Calculated properties

We ran MACE-MPA-0+D3(BJ) (machine-learned potential) on ZnSiO3 (Amm2, orthorhombic) and found that its lowest optical phonon at the zone centre (negative if imaginary) is 72.06 cm⁻¹.
We ran DFT (r2SCAN) on HfSi2GeS8 (Cmm2, orthorhombic) and found that its lowest optical phonon at the zone centre (negative if imaginary) is -162.8 cm⁻¹.
When PbO2 (Pnnm, orthorhombic) (at 4.5 GPa) is calculated with DFT (PBEsol), the lowest optical phonon at the zone centre (negative if imaginary) is 86.99 cm⁻¹.
When TaIrTiAl (F-43m) is calculated with DFT (r2SCAN) (remark: not the ground state), the lowest optical phonon at the zone centre (negative if imaginary) is 145.8 cm⁻¹.
When ordered CaGa0.5Al0.5 (R3m, rhombohedral) (same cell size and shape as Ba2GaAl) is calculated with rVV10 (remark: doubtful: differences from other cells or methods may come from unequal k-meshes, smearings or other settings), the lowest optical phonon at the zone centre (negative if imaginary) is 85.38 cm⁻¹.
When zinc-blende MgSe ((111) biaxial strain, ε = +0.75%) is calculated with PET-MAD-S 1.6 (machine-learned potential), the lowest optical phonon at the zone centre (negative if imaginary) is 269.7 cm⁻¹, the mean lattice thermal conductivity at 300 K is 25.98 W/(m K), the lattice thermal conductivity across the c axis at 300 K is 25.97 W/(m K), the lattice thermal conductivity along the c axis at 300 K is 26.00 W/(m K) and the mean lattice thermal conductivity at 300 K with a single isotope of each element is 29.01 W/(m K).
We ran DFT (r2SCAN) on Ba3CaSe4 (P4/mmm) and found that its lowest optical phonon at the zone centre (negative if imaginary) is 40.10 cm⁻¹, its mean electronic relative permittivity is 4.847, its long-wavelength refractive index (mean over directions) is 2.202 and its birefringence (extraordinary less ordinary index) is 0.002.
When In5AlAs2Sb4 (P3m1, trigonal) ((0001) biaxial strain, ε = +2%) is calculated with MACE-MPA-0 (machine-learned potential), the lowest optical phonon at the zone centre (negative if imaginary) is 22.54 cm⁻¹.
We ran DFT (PBEsol) on Mg4Cu2In (R-3m, rhombohedral) and found that its lowest optical phonon at the zone centre (negative if imaginary) is 81.30 cm⁻¹.
We ran PBE0+SOC on MgIn2SnAs4 (I-42m, tetragonal) (at 2 GPa) and found that its lowest optical phonon at the zone centre (negative if imaginary) is 58.26 cm⁻¹.
We ran MACE-MPA-0 (machine-learned potential) on gamma-CuTi-type TiAg (+0.8% uniaxial deformation along [110]) and found that its lowest optical phonon at the zone centre (negative if imaginary) is 83.74 cm⁻¹.
We ran SevenNet-0+D3(BJ) (machine-learned potential) on Li2SiF6 (P-31m, trigonal) and found that its lowest optical phonon at the zone centre (negative if imaginary) is 159.1 cm⁻¹.
When SrCu2O3 (Pmmn, orthorhombic) (-1.5% [001] uniaxial strain, lateral dimensions fixed) is calculated with DFT (PBEsol), the lowest optical phonon at the zone centre (negative if imaginary) is 32.83 cm⁻¹.
Measurements on unstrained SrO (Fm-3m) find a refractive index of 1.87 (average index). Measurements on unstrained SrO (rocksalt, Fm-3m) find an electronic permittivity of 3.46. When rock-salt SrO (Fm-3m, cubic) ((110) biaxial strain, ε = +2.4%) is calculated with DFT (PBEsol), the lowest optical phonon at the zone centre (negative if imaginary) is 152.2 cm⁻¹, the mean electronic relative permittivity is 3.877 and the long-wavelength refractive index (mean over directions) is 1.969.
When La2NiCuC (P4/mmm, tetragonal) is calculated with hybrid DFT (HSE06), the lowest optical phonon at the zone centre (negative if imaginary) is 41.81 cm⁻¹.
We ran rVV10 on AlSBr (C2/m, monoclinic) and found that its lowest optical phonon at the zone centre (negative if imaginary) is 43.56 cm⁻¹.